Computed values

| Crystal | Symmetry | System | Method | Remark | Result |
|---|---|---|---|---|---|
| Ni3Pt2Co3Fe8 | Amm2, orthorhombic | -0.8% biaxial strain in the (100) plane | DFT (PBEsol) | - | d_max from Co to its first coordination shell 2.608 angstrom; out-of-plane strain normal to (100) 0.732 % |
| Sn4CuMnSc2 | Amm2, orthorhombic | - | WC | doubtful: it includes the strain energy of another functional's geometry | enthalpy of formation -0.30 eV atom⁻¹ |